Computed values

compound & symmetry & case & method & remark & result \\
\hline
tetragonal silver lanthanum tungstate & I-4 & - & GGA-PBEsol & - & mean electron effective mass 1.32 m_e \\
cubic platinum(II,IV) oxide (111) surface & Pm-3n & 6.4 Å thick film & DFT-LDA & - & theoretical band gap 0.00 eV \\
trigonal PtSnZr2S8 & P-3m1 & rhodium dopant on a platinum site, 1/4 substitution & HLE16 & - & theoretical widest gap near the Fermi level 0.587 eV; theoretical gap between filled and empty levels 0.000 eV \\
CsCdTlCl6 & P312 & (11-20) surface, 6.8 Å film & HISS & doubtful: it includes the strain energy of another functional's geometry & surface energy 0.10 J/m2 \\
tetragonal AuWTa (100) surface & P4/nmm & 4.9 Å thick film & r²SCAN+SOC & - & work function 4.10 eV \\
TaNb4Ru5 & P4/m & - & GGA-PBEsol & - & density of states within about 0.2 eV of the Fermi level 0.828 states/eV per atom; shear modulus (Hill average) 64.69 GPa; Young's modulus (Hill average) 178.9 GPa; elastic constant C11 336.4 GPa; elastic constant C12 233.0 GPa; elastic constant C13 189.2 GPa \\
cubic CaSiO3 perovskite & Pm-3m & W substituting for Si, 1 in 8 & SCAN+rVV10 & doubtful: differences from other cells or methods may come from unequal k-meshes, smearings or other settings & largest spin moment on one atom 1.451 μB \\
tetragonal scandium tantalate & I41/a & - & DFT-LDA & doubtful: it includes the strain energy of another functional's geometry & formation energy -3.53 eV/atom \\
monoclinic YbLaH2O4 & Pm & - & r²SCAN & - & density 6.690 g/cm³; mean distance to the nearest neighbour 1.624 Å; lattice constant a 4.328 Å; lattice constant b 3.713 Å; lattice constant c 6.153 Å; β of the conventional cell 108.4 ° \\
orthorhombic Al2GaAg3 & Pmmn & - & PET-OMAD-S (machine-learned potential) & - & volume 16.2 Å³/atom \\
NaAcPb2Se2S2 & Imm2 & - & SevenNet-l3i5 (machine-learned potential) & - & highest zone-centre vibration of the computed cell 199.6 cm⁻¹; energy of mixing from NaAcPb2S4 and NaAcPb2Se4 in the I-4m2 structure 5.212 meV/atom \\
HfPtSi2 & Pmn21 & (010) surface, 5.7 Å film & r²SCAN & - & mean distance to the nearest neighbour 2.458 Å; distance between the film's outermost nuclei 5.267 Å; shortest distance between two atoms 2.371 Å \\